Simulation summary

HSE06 gives CsAgHfF6 (P312) (strained +6.75% in shear between [1-100] and [11-20]) a theoretical electronic band gap of 5.44 eV.